Crystal  Functional  Remark  Result
ZrO$_2$(001) (P4$_2$/nmc) contacted by Ta(100) (Im$\bar{3}$m)  r2SCAN+rVV10 with HSE06 band edges  this method failed a lab check: a barrier's change between two metals on one substrate  Schottky barrier height for electrons 1.27 eV; Schottky barrier height for holes 4.42 eV
Fm-3m PbF2(110) on Fm-3m PbSe(110)  r2SCAN+rVV10  -  work of separation 0.60 J/m^2; minimum atom–atom distance between film and substrate 2.63 Å; interfacial dipole -0.51 eV
Nb6C5 on SiGe(001)  r2SCAN  -  γ$_{int}$ 1.16 J/m^2
VSi$_2$/InAs(110) contact  r2SCAN with HSE06 band edges  this method failed a lab check: a barrier's change between two contacts on one III–V crystal; this method failed a lab check: a barrier's change between two nitrides or other such compounds on Si or Ge  Schottky barrier height for electrons -0.65 eV; Schottky barrier height for holes 0.90 eV
RbErS$_2$(10$\bar{1}$4) (R$\bar{3}$m) contacted by TaTe$_2$(20$\bar{1}$) (C2/m)  r2SCAN+rVV10 with HSE06 band edges  this method failed a lab check: a barrier's change between two metals on one substrate; 4f levels left out  Schottky barrier height for electrons 2.43 eV; Schottky barrier height for holes 0.74 eV
interface between Au$_3$Ti and amorphous Al$_2$O$_3$  r2SCAN  a learned potential made the glass; this method failed a lab check: effective work function on HfO₂  Φ$_m$,eff 4.362 eV
GaAsO$_4$(01$\bar{1}$2) (P3$_1$21) contacted by Ni$_2$Si(001) (Pnma)  r2SCAN+rVV10 with HSE06 band edges  this method failed a lab check: a barrier's change between two metals on one substrate  Schottky barrier height for electrons 0.82 eV; Schottky barrier height for holes 4.49 eV
interface between NbRu and amorphous Al$_2$O$_3$  r2SCAN  a learned potential made the glass  work function of the metal surface exposed by separating the interface 4.055 eV; unrelaxed W$_{sep}$ 2.169 J/m^2